DFT results

At the GGA-PBEsol level, Hf2CrSi2 [C2/m] shows an avg. NN distance at the Cr site (4 neighbors) of 2.346 angstrom.